When Ni$_3$SnN [Pm-3m] (under biaxial strain of -3% in the (111) plane) is calculated with MACE-MPA-0 (machine-learned potential), the average volume per atom is 11.7 Å³ per atom.
When VGeO$_4$ [I-4] (-3% [001] uniaxial strain, lateral dimensions fixed) is calculated with r²SCAN, the lowest zone-centre optic mode frequency (negative when imaginary) is 137.5 cm⁻¹.
When ordered Al$_{0.6}$Ga$_{0.2}$In$_{0.2}$N [Imm2] is calculated with PET-OMat-S+D3(BJ) (machine-learned potential) (remark: without LO-TO splitting), the highest optical phonon frequency at Γ is 736 cm⁻¹.
When SrMgSF2 [P4mm] is calculated with AM05, the theoretical direct gap E$_g$,dir is 3.316 eV.
We ran r²SCAN on BaCu$_2$Si [R-3m] and found that its theoretical electronic band gap is 0.00 eV.
We ran r²SCAN on TiNbNi$_2$Zn$_2$ [P-3m1] (under uniaxial strain of -1% in the [1-100] direction) and found that its strain averaged over the two transverse directions is 0.280 %.
We ran HSE06 on CrNi$_2$PtN [P4/mmm] (remark: doubtful) and found that its average volume per atom is 11.6 Å³ per atom.
We ran r²SCAN on Ta5Rh [P4/mmm] (-2% biaxial strain in the (001) plane) and found that its a-axis length is 3.193 angstrom, its c lattice constant is 9.999 angstrom, its crystallographic density D$_x$ is 16.42 g/cm^3, its average distance from each atom to its closest neighbor is 2.796 angstrom, its minimum distance from Ta to its nearest neighbors is 2.768 angstrom and its longest Ta–neighbour distance in the first coordination sphere is 3.412 angstrom.
We ran r²SCAN on CdHg3F8 [Pm] and found that its mean interatomic distance between mercury and its 7 nearest neighbouring atoms is 2.382 angstrom and its mean interatomic distance between cadmium and its 7 nearest neighbouring atoms is 2.325 angstrom.
We ran r²SCAN on Re$_3$FeB$_4$ [Pm] and found that its mean interatomic distance between rhenium and its 7 nearest neighbouring atoms is 2.311 angstrom.
Measurements on GeO2 (rutile, P42/mnm) at ambient pressure find a highest zone-centre phonon of 870 cm⁻¹ (B2g Raman). We ran r²SCAN+D3(BJ) on germania (GeO$_2$) [Ibam] (P = 6 GPa) (remark: without LO-TO splitting) and found that its highest optical phonon frequency at Γ is 834 cm⁻¹.
We ran HSE06 on scheelite lutetium niobate [I4$_1$/a] and found that its theoretical electronic band gap is 5.36 eV.
When K2ZrRuO6 [Amm2] is calculated with MACE-MPA-0 (machine-learned potential), the average volume per atom is 16.5 Å³ per atom.
When BeHgZnTe$_3$ [Imm2] is calculated with revPBE0, the lowest zone-centre optic mode frequency (negative when imaginary) is 32.63 cm⁻¹.
We ran PBEsol on CrB-type yttrium monosilicide [Cmcm] (under uniaxial strain of +1.6% in the [100] direction) and found that its lowest zone-centre optic mode frequency (negative when imaginary) is 147.0 cm⁻¹.
We ran HISS+SOC on Pb$_2$SrHf$_2$O$_7$ [I4/mmm] and found that its theoretical electronic band gap is 3.65 eV.